* La3Ni7Al2 (R-3m, rhombohedral): r²SCAN 3p-projected electron count per Al site in the occupied bands 2.3, centroid of the occupied Al 3p PDOS (EF = 0) -3.37 eV